ordered Ti$_{0.5}$Zr$_{0.5}$GeSi (F222) / DFT-r2SCAN / mean density of states in a window of roughly ±0.4 eV centred on E$_{F}$: 0.338 states/eV per atom
rock-salt BaS (Fm-3m), neutral O interstitial, 32-atom cell, S-rich / DFT-r2SCAN (remark: doubtful) / formation enthalpy: -1.07 eV
Cr3Si (Fm-3m), (110) surface, 4.0 Å film / PET-OMat-S (machine-learned potential) / specific surface energy: 2.30 J m⁻²
TiSiN2O (Cc) / DFT-PBEsol / B$_{0}$: 108 GPa
Hf3ZrO8 (Pmm2), N substituting for O (site 2 of 6), 6.25% N / DFT-PBEsol (remark: doubtful) / largest on-site spin moment: 0.492 Bohr magnetons
6H-ZnS (P63mc), neutral Zn vacancy (site 3 of 3), 36-atom cell, Zn-rich / SevenNet-l3i5 (machine-learned potential) / formation enthalpy: 3.88 eV
BaSrHf2O6 (Cmmm), Fe substituting for Hf, 12.5% Fe / DFT-PBEsol / net spin magnetisation per cell: 2.002 Bohr magnetons / largest on-site spin moment: 1.724 Bohr magnetons
TaSi$_{5}$Ge$_{6}$ (P$\bar{4}$m2) / GFN1-xTB (tight binding) / mean density of states in a window of roughly ±0.4 eV centred on E$_{F}$: 0.597 states/eV per atom
orthorhombic GeS (Pnma), sheet, 3 layers / DFT (LDA) (remark: doubtful) / hole effective mass (harmonic mean over directions): 1.869 m_0
CoAl$_{7}$ (P$\bar{6}$m2), neutral Co on the Al site (Co$_\text{Al}$) (site 4 of 4), 32-atom cell / DFT-PBEsol (remark: doubtful) / net spin magnetisation per cell: 1.143 Bohr magnetons
ordered CdS$_{0.6}$Se$_{0.4}$ (R3m), (11$\bar{2}$0) surface plane, 6.4 Å film / PBE+D3(BJ) / ionization energy: 5.68 eV
ordered GaTe$_{0.25}$Se$_{0.5}$S$_{0.25}$ (P2/m) / GLLB-SC (remark: doubtful) / average electron effective mass: 0.34 m_0
delta-TiH$_{2}$ (Fm$\bar{3}$m), (111) surface plane, 5.1 Å film / DFT-r2SCAN / mean density of states in a window of roughly ±0.2 eV centred on E$_{F}$: 0.596 states/eV per atom
ordered AlP$_{0.8}$As$_{0.2}$ (I$\bar{4}$), neutral As vacancy (V$_\text{As}$), 40-atom cell / DFT-PBE / net spin magnetisation per cell: 0.998 Bohr magnetons / largest on-site spin moment: 0.037 Bohr magnetons
scheelite-type YAsO$_{4}$ (I4$_{1}$/a), (001) surface plane, 11.1 Å film / WC / conduction band minimum below the vacuum level: 3.47 eV
Ga2O3, (0001) film, about 9 Å thick / HSE06@PBE / calculated VBM–CBM gap: 4.63 eV
Mg4ZnCd3Te8 (R3m) / PET-OMat-S (machine-learned potential) / elastic stiffness coefficient c$_{44}$: 11.10 GPa / highest Γ-point phonon frequency of the simulation cell: 262.4 1/cm / ΔH$_{mix}$ relative to MgCdTe$_{2}$ (R3m) and MgZnTe$_{2}$ (R3m): 1.194 meV/atom
B2 CoFe (Pm-3m), (110) surface, 11.9 Å film / DFT-PBEsol / mean density of states in a window of roughly ±0.2 eV centred on E$_{F}$: 0.662 states/eV per atom / spin polarization near the Fermi level: -50.03 % / largest on-site spin moment: 2.837 Bohr magnetons
zinc-blende GaAs (F-43m) / DFT-PBE / unit cell dimension a: 5.747 Å / density: 5.061 g/cc / mean nearest-neighbor separation: 2.489 Å / min. internuclear distance: 2.489 Å [experiment: a = 5.64 Å (zinc-blende), density 5.3 g/cm³ (298 K)]
Zr$_{2}$PbSi (Pmn2$_{1}$) / DFT (LDA) (remark: doubtful: it includes the strain energy of another functional's geometry) / E$_{form}$: -0.49 eV atom⁻¹
3R-MoS$_{2}$ (R3m), freestanding sheet, 2 layers / DFT-PBEsol / average electron effective mass: 0.44 m_0
ordered Cd$_{0.5}$Zn$_{0.5}$Te (I$\bar{4}$2d), (110) surface plane, 8.9 Å film / HSE06@PBE / conduction band minimum below the vacuum level: 3.30 eV
BSb (F-43m) / DFT-PBEsol (remark: doubtful) / ε(0): 12.0
Ge$_{3}$Si$_{2}$C (P3m1), (11$\bar{2}$0) surface plane, 5.6 Å film / PBE+D3(BJ) / work function Φ: 4.50 eV
chalcopyrite ZnSnAs2 (I-42d), (110) surface, 10.3 Å film / WC / ionization energy: 4.87 eV
ordered CdSe$_{0.5}$Te$_{0.5}$ (P3m1), (11$\bar{2}$0) surface plane, 9.1 Å film / DFT-PBEsol (remark: doubtful: it includes the strain energy of another functional's geometry) / specific surface energy: 0.23 J m⁻²
Na2HCl, (11-20) film, about 7 Å thick ({110} on the underlying cubic axes), with F for the outermost Cl / HSEsol / conduction band minimum below the vacuum level: 1.00 eV
Cd3Zn2S3Se2 (R3m) / DFT-r2SCAN / unit cell dimension a: 4.080 Å / c: 50.54 Å / density: 4.938 g/cc / mean nearest-neighbor separation: 2.464 Å / min. internuclear distance: 2.323 Å
PtSSe, freestanding sheet / GLLB-SC / calculated VBM–CBM gap: 2.40 eV
AgTlTe (Pnma), (010) surface plane, 4.8 Å film / DFT (LDA) (remark: doubtful: it includes the strain energy of another functional's geometry) / specific surface energy: 0.44 J m⁻²
β-MoB (Cmcm) / DFT (LDA) / mean density of states in a window of roughly ±0.4 eV centred on E$_{F}$: 0.427 states/eV per atom
SnPb2S3 (Immm), (010) surface, 8.8 Å film / DFT-PBEsol / ionization energy: 4.17 eV